Computed values

Calculations on V_Sb^0 in Pb4Ti2Sb2O13 (space group Imm2) (42-atom supercell) with DFT (PBE) (remark: doubtful) yield a total spin magnetic moment of the cell of 0.962 Bohr magnetons. Calculations on Se substituting for N (site 6 of 8) in GeSi2N4 (space group Pm) (1 in 16) with DFT (PBE) yield a total spin magnetic moment of the cell of 1 Bohr magnetons and a highest spin magnetic moment among all atomic sites of 0.243 Bohr magnetons. Calculations on H_i^0 in Cu2O (dicopper oxide) (space group Pn-3m) (24-atom supercell) with DFT (PBEsol) (remark: doubtful: the moment doesn't fit the electron count, so bands are partly filled on this k-mesh) yield a total spin magnetic moment of the cell of 0.777 Bohr magnetons and a highest spin magnetic moment among all atomic sites of 0.154 Bohr magnetons. With DFT (PBE), we obtain for Nb_Mo (next to 3 Se and 3 Te) in MoSeTe (space group P-6m2) (8.33% Nb-doped) (remark: doubtful) a total spin magnetic moment of the cell of 0.212 Bohr magnetons and a highest spin magnetic moment among all atomic sites of 0.055 Bohr magnetons. With revPBE, we obtain for a neutral O vacancy in rutile TiO2 (space group P42/mnm) (24-atom cell) (remark: doubtful: the moment doesn't fit the electron count, so bands are partly filled on this k-mesh) a total spin magnetic moment of the cell of 1.633 Bohr magnetons and a highest spin magnetic moment among all atomic sites of 0.267 Bohr magnetons. With rSCAN, we obtain for V_Zr^0 (site 1 of 2) in Zr4Co4BiSb3 (space group P-43m) (24-atom supercell) (remark: doubtful: the moment doesn't fit the electron count, so bands are partly filled on this k-mesh) a total spin magnetic moment of the cell of 2.425 Bohr magnetons and a highest spin magnetic moment among all atomic sites of 0.900 Bohr magnetons. Calculations on V_Cd^0 (next to 1 S and 3 Te) in Cd3S2Te (space group P3m1) (-3% biaxial strain in the (0001) plane of the ordered structure, 24-atom supercell) with PBEsol0 (remark: doubtful) yield a total spin magnetic moment of the cell of 0.500 Bohr magnetons and a highest spin magnetic moment among all atomic sites of 0.097 Bohr magnetons. Calculations on H_i^0 in Si3Ge2Sn (space group P3m1) (24-atom supercell) with DFT (PBE) (remark: doubtful) yield a total spin magnetic moment of the cell of 0.003 Bohr magnetons and a highest spin magnetic moment among all atomic sites of 0.000 Bohr magnetons.